DFT results

compound  symmetry  method  Fermi-level DOS projected onto Y 4d orbitals (per eV per Y atom)  Fermi-level DOS projected onto Bi 6s orbitals (per eV per Bi atom)  Fermi-level DOS projected onto Bi 6p orbitals (per eV per Bi atom)  Fermi-level DOS projected onto Sb 5s orbitals (per eV per Sb atom)  Fermi-level DOS projected onto Sb 5p orbitals (per eV per Sb atom)  Fermi-level DOS projected onto Te 5s orbitals (per eV per Te atom)
Y6Bi3Sb2Te  C2/m, No. 12  r2SCAN+rVV10  0.31  0.001  0.060  0.001  0.052  0.002